{"compound": "Cl₂Cu₂O₄Sr₂Yb", "space_group": "I4/mmm, #139", "method": "r2SCAN+U", "average Bader volume per Sr atom [Å³]": 16.7, "average Bader volume per Yb atom [Å³]": 12.5, "average Bader volume per Cu atom [Å³]": 10.4, "average Bader volume per O atom [Å³]": 12.0, "average Bader volume per Cl atom [Å³]": 27.7}
{"compound": "C₂H₆NiO₆", "space_group": "P2₁/c, #14", "method": "r2SCAN+U+rVV10", "average Bader volume per Ni atom [Å³]": 8.9, "average Bader volume per H atom [Å³]": 2.9, "average Bader volume per C atom [Å³]": 6.2, "average Bader volume per O atom [Å³]": 15.7}
{"compound": "Cu2CdSiSe4", "space_group": "I-42m", "method": "DFT-r2SCAN", "average Bader volume per Cu atom [Å³]": 15.3, "average Bader volume per Cd atom [Å³]": 21.3, "average Bader volume per Si atom [Å³]": 9.4, "average Bader volume per Se atom [Å³]": 29.4}
{"compound": "TlPdTeO6", "space_group": "P-31c", "method": "DFT-r2SCAN", "average Bader volume per Tl atom [Å³]": 18.2, "average Bader volume per Pd atom [Å³]": 11.5, "average Bader volume per Te atom [Å³]": 9.1, "average Bader volume per O atom [Å³]": 13.2}